Simulation summary

We ran optB88-vdW on LaAlSe2 (space group Pmn21) and found that its electron effective mass is 0.76 m0. When double perovskite Ba2MgTeO6 is calculated with OFR2, the electron effective mass is 0.35 m0.